Computed values

Task: estimate the r2SCAN meta-GGA result for the Zr_{Hf}-H_{i} complex in m-HfO2 (charge +1, C1 symmetry, local vibrational mode: the 2nd highest of 2, a bend or wag of H across its bond to O).
Answer: KE(defect H)/KE(mode) 0.89 and fraction of the mode's kinetic energy on one O atom 0.98 Å from the defect H atom 0.07

Task: estimate the r2SCAN on r2SCAN+rVV10 geometries result for one NH3 molecule in amorphous Si4O5N2 (at one cell's lowest site, centred 2.43 Å from the nearest atom of the undisturbed glass, closest contact N to Si 1.84 Å) (remark: not checked against measurements; a learned potential made the glass; bonds of the glass change).
Answer: gas insertion energy E_ins (w.r.t. the free gas, negative for binding) -1.73 eV